DFT results

(100)-oriented HfF₄ surface, ligand transfer F* + CH3COOH → CH3COO* + HF, which hands CH3COO to a top Hf atom (originally bonded to 6 F), A = 1.52 nm² per surface cell by r²SCAN+rVV10 (remark: the product has a lower form) -> length of the new O-Hf bond in the product 2.17 Å